{"formula": "Cd3Zn3S2Se4", "sg": "P3m1", "case": "neutral Se-on-S antisite (next to 4 Cd), 48-atom cell, from the pure elements", "xc": "LDA", "remark": "doubtful: it includes the strain energy of another functional's geometry", "E_form [eV]": 0.24}
{"formula": "Hf5TiN6", "sg": "P-6m2", "case": "neutral antisite Ti on the Hf sublattice (TiHf) (site 1 of 3), 48-atom cell, from the pure elements", "xc": "SevenNet-0 (machine-learned potential)", "E_form [eV]": 0.11}
{"formula": "SrIrSi", "sg": "P4/nmm", "case": "neutral H interstitial, 24-atom cell, from the pure elements", "xc": "PBEsol", "E_form [eV]": -0.59}
{"formula": "CrPdAu2", "sg": "P4/mmm", "case": "neutral Pd vacancy (VPd), 32-atom cell, from the pure elements", "xc": "PBEsol", "E_form [eV]": 1.56}
{"formula": "Ga6NP5", "sg": "P3m1", "case": "neutral P vacancy (VP) (site 5 of 5), 48-atom cell, from the pure elements", "xc": "PBEsol", "E_form [eV]": 2.92}
{"formula": "Ca3Y3AgS8", "sg": "R-3m", "case": "neutral interstitial Ag (Ag_i), 30-atom cell, from the pure elements", "xc": "PET-MAD-S 1.6 (machine-learned potential)", "E_form [eV]": -0.10}
{"formula": "HfIrCu4", "sg": "F-43m", "case": "neutral antisite Cu on the Ir sublattice (CuIr), 24-atom cell, from the pure elements", "xc": "r2SCAN", "E_form [eV]": 0.75}
{"formula": "La4SnPTe2", "sg": "P2/m", "case": "neutral La vacancy (VLa) (next to 2 P, 1 Sn and 3 Te), 32-atom cell, from the pure elements", "xc": "r2SCAN", "E_form [eV]": 3.73}
{"formula": "SrFeCr2O8", "sg": "P-3m1", "case": "neutral Sr interstitial, 36-atom cell, from the pure elements", "xc": "r²SCAN+rVV10", "remark": "doubtful: it includes the strain energy of another functional's geometry", "E_form [eV]": -5.36}
{"formula": "SrPt4ZnSb", "sg": "P-1", "case": "neutral Pt vacancy (4-fold site), 42-atom cell, from the pure elements", "xc": "r2SCAN", "E_form [eV]": 0.49}
{"formula": "ordered Ta0.5Nb0.5C", "sg": "P-6m2", "case": "neutral N in an interstitial position (N_i), 32-atom cell, from the pure elements", "xc": "r2SCAN", "remark": "doubtful", "E_form [eV]": 1.71}
{"formula": "Y4SiPTe2", "sg": "P2/m", "case": "neutral Te vacancy (VTe) (site 1 of 2), 32-atom cell, from the pure elements", "xc": "LDA", "remark": "doubtful: it includes the strain energy of another functional's geometry", "E_form [eV]": 4.30}